Computed values

Q: What does r²SCAN+rVV10 give for the band of the antisymmetric N-H stretch of NH2 bonded to Hf and N (one mode per cell) at the reacting site after the step N-HfCl3* + N2H4 → N-HfCl2(NHNH2)* + HCl (earlier: HfCl4 binds at N-H and loses Cl as HCl) on (0001) surface of β-Si3N4 bearing 6.0 NH2 and 6.0 NH per square nanometer (1.5 nm² supercell) (remark: the product may have lower forms)?
A: The mean bond distance of the stretching bonds is 1.016 Å and the Cartesian spring constant between the bonded atoms along the internuclear axis is 39.6 eV/Å².

Q: What does r²SCAN+rVV10 give for the band of the O-H stretch of hydrogen-bonded OH bonded to two Hf (one mode per cell) at the reacting site before the step O-H* + RuCp2 → O-Ru(C5H5)* + CpH on hydroxylated m-HfO2(-111) surface (OH coverage: 2.3 nm⁻² terminal, 2.3 nm⁻² bridging) (1.3 nm² supercell)?
A: The mean bond distance of the stretching bonds is 0.997 Å, the Cartesian spring constant between the bonded atoms along the internuclear axis is 34.4 eV/Å² and the H···O hydrogen-bond length is 1.74 Å.

Q: What does GGA-PBEsol give for the band of the symmetric Si-Cl stretch of Cl bonded to Si (mixed with the Ge-Si stretch of Si bonded to three Cl and Ge; the higher in wavenumber of 2 such; one mode per cell) at the reacting site after the step SiHCl3(g) → SiCl3* + H* (at the two atoms of one dimer (bare Si and bare Ge)) on clean, 2×1-reconstructed (001) face of silicon (2.4 nm² supercell) (remark: the product may have lower forms)?
A: The mean bond distance of the stretching bonds is 2.057 Å.

Task: estimate the r²SCAN+rVV10 result for the band of the C-C stretch of CH bonded to two C and Ru (the highest in wavenumber of 5 such; 2 modes per cell) at the reacting site after the step RuCp2 → Ru(C5H5)* + C5H5* on pristine Ru(0001) (1.0 nm² supercell) (remark: the product may have lower forms).
Answer: mean bond distance of the stretching bonds 1.425 Å and Cartesian spring constant between the bonded atoms along the internuclear axis 27.9 eV/Å²

Q: What does rev-vdW-DF2 give for the band of the Si-N stretch of NH2 bonded to Si (one mode per cell) at the reacting site before the step N-H* + SiMe3(NMe2) → N-SiMe3* + HNMe2 on (101) facet of SiO2 (α-cristobalite) terminated by NH2 at an areal density of 4.9 nm⁻² (1.6 nm² supercell) (remark: one of several forms of this termination)?
A: The mean bond distance of the stretching bonds is 1.719 Å.

Task: estimate the GGA-PBEsol result for the band of the Mo-B stretch of B bonded to two Cl and three Mo (mixed with the B-Cl stretch of Cl bonded to B and two Mo; one mode per cell) at the reacting site after the step BCl3 → BCl2* + Cl* on pristine Mo(110) (1.1 nm² supercell) (remark: the product may have lower forms).
Answer: mean bond distance of the stretching bonds 2.380 Å

Task: estimate the r²SCAN+rVV10 result for the band of the Ga-O stretch of OH bonded to Ga (the higher in wavenumber of 2 such; one mode per cell) at the reacting site before the step O-HfCl3* + H2O → O-HfCl2(OH)* + HCl (earlier: HfCl4 binds at O-H and loses Cl as HCl) on amorphous InGaZnO4 with 6.9 OH per nm² (1.2 nm² cell) (remark: one small patch, and a learned potential made the glass; other bonds also changed, which the equation doesn't show).
Answer: mean bond distance of the stretching bonds 1.793 Å and Cartesian spring constant between the bonded atoms along the internuclear axis 19.2 eV/Å²

Q: What does r²SCAN+rVV10 give for the band of the Ge-H stretch of GeH bonded to three Ge (one mode per cell) at the reacting site after the step PH3(g) → PH2* + H* (at the two atoms of one dimer (bare Ge and bare Ge)) on clean, 2×1-reconstructed (001) face of germanium (2.6 nm² supercell) (remark: the product may have lower forms)?
A: The mean bond distance of the stretching bonds is 1.542 Å and the Cartesian spring constant between the bonded atoms along the internuclear axis is 15.0 eV/Å².

Q: What does rev-vdW-DF2 give for the band of the symmetric C-H stretch of CH3 bonded to Si (3 modes per cell) at the reacting site after the step O-H* + SiMe3(NMe2) → O-SiMe3* + HNMe2 on hydroxylated α-Al2O3(1-102) slab bearing 4.1 terminal and 4.1 bridged OH per square nanometer of surface (1.2 nm² supercell) (remark: the product may have lower forms)?
A: The mean bond distance of the stretching bonds is 1.104 Å.